First-principles data

With HSE12, we obtain for a two-dimensional (2D) nanosheet of Sn2SeTe (under an in-plane biaxial strain of +2.4%) an ionization potential (IP) of 4.66 eV.